Simulation summary

clean Ge(100)-p(2×2) buckled-dimer surface after addition of 6.3 HCl per nm², recoil ejection of GeHCl2 from the surface, 3.146 eV of recoil energy imparted along the outward normal to the entire GeHCl$_{2}$ moiety, attached via 1 Ge–Ge bond with its Ge lying 1.80 Å beneath the topmost atom, 1.28 nm² simulation cell, 0 K, single run | r²SCAN molecular dynamics | peak restoring force F$_{max}$ on GeHCl$_{2}$: 1.58 eV/Å | outward z-displacement of GeHCl$_{2}$ at the point of maximum force: 0.850 Å | angle between the GeHCl$_{2}$ velocity and the surface normal at the moment of escape: 49 degrees | in-plane translational energy of GeHCl$_{2}$ on leaving the surface: 0.06 eV | rovibrational kinetic energy of GeHCl$_{2}$ as it clears the surface: 0.05 eV | lattice kinetic energy as the departing GeHCl$_{2}$ clears the slab: 0.27 eV